| Compound | Symmetry | Method | CIELAB lightness | CIE a* | b* | CIELAB chroma C* |
|---|---|---|---|---|---|---|
| tetragonal Sr-Rh-Pt-Zn compound Sr2RhPt3Zn4 | P-4m2, No. 115 | r²SCAN | 81 | 1 | 5 | 6 |
| monoclinic titanium nitride (Ti4N3) | C2/m, No. 12 | r²SCAN | 78 | -1 | 4 | 4 |
| tetragonal Cu-Au-Zn compound CuAu5Zn8 | I-4, No. 82 | r²SCAN | 90 | 1 | 0.00 | 1 |
| orthorhombic yttrium gallium silicide (Y2Ga3Si) | Pmm2, No. 25 | r²SCAN | 80 | 0.00 | 7 | 7 |